[DFT-PBE] barium monosilicide (BaSi) (Cmcm), at 1 GPa (remark: doubtful): mean Fermi speed = 3.021 10⁵ m/s
[DFT-PBEsol] InTi₂C (P6₃/mmc), -1.5% biaxial strain in the (11-20) plane: V/N = 14 Å³/atom
[MACE-MPA-0 (machine-learned potential)] GaAlCu₂O₄ (P3̄m1), at 3 GPa: lowest q = 0 optical phonon frequency ν_opt (minus sign if imaginary) = 60.77 cm⁻¹
[DFT-PBEsol] SnTiPb₂O₆ (Pmm2): V/N = 13 Å³/atom
[PBE+U] rutile-type vanadium difluoride, -1% biaxial strain in the (001) plane: net spin moment = 1.0 μ_B/atom
[DFT (LDA)] CdSn5O6 (Pmm2), -3% biaxial strain in the (001) plane: density of electronic states g(E) within roughly 0.4 eV on either side of the Fermi level = 0.130 states/eV per atom, strain-induced change in total energy = 16.20 meV/atom, mean in-plane stress σ_∥ (positive = tensile) = -5.817 GPa
[DFT (LDA)] CaMnO3 (I4/mcm): net spin moment = 0.0 μ_B/atom
[DFT-PBEsol] rubidium graphite (RbC₈) (P6/mmm), +2% biaxial strain in the (0001) plane: lattice parameter along the a axis = 5.058 angstrom, unit cell dimension c = 5.506 angstrom, calculated density = 2.472 g/cm³, mean nearest-neighbour (NN) spacing = 1.643 angstrom, shortest Rb–X distance (X in the first shell) = 3.117 angstrom, longest Rb–neighbour distance in the first coordination sphere = 3.117 angstrom
[PBE+D3(BJ)] SnCdO₂ (P4mm): electron effective mass = 0.37 m0
[rev-vdW-DF2] rhenium nitride tetrachloride (ReNCl₄) (I4), +2.4% uniaxial strain along [001], other dimensions held: strain-induced change in total energy = 2.092 meV/atom, uniaxial normal stress (compression negative) = 1.336 GPa
[MACE-MPA-0 (machine-learned potential)] SnSiGe₂O₈ (P1̄): formation energy = -2.0 eV atom⁻¹
[RPBE] AlGaP₂ (P3m1): V/N = 22 Å³/atom